Computed values

| formula | symmetry | case | theory | result |
|---|---|---|---|---|
| monoclinic NaLiGeP2 | P2/m | - | r2SCAN | magnetization M 0.00 μ_B/atom |
| cubic Cs4SiTe4 | P-43n | temperature: 300 | Boltzmann equation in r2SCAN+rVV10 | average lattice thermal conductivity at 300 K from the Boltzmann transport equation with r2SCAN 0.38 W/m-K; minimum principal component of κph(300 K) from the BTE at the r²SCAN level 0.38 W/m-K; lattice thermal conductivity anisotropy ratio κ_max/κ_min at 300 K (BTE, r2SCAN) 1.00; average frequency-normalised phonon broadening at 300 K from r2SCAN including dispersion interactions 4.8 % |
| orthorhombic HgSn6(001) surface | Cmcm | - | r2SCAN+rVV10 | surface energy σ 0.58 J/m2 |
| rhombohedral silver niobium oxide | R-3 | - | r2SCAN with the gap of HSE06, with independent particles | thin-film extinction coefficient (k) at λ = 193 nm 0.94; refractive index n of the film at 193 nm 2.30 |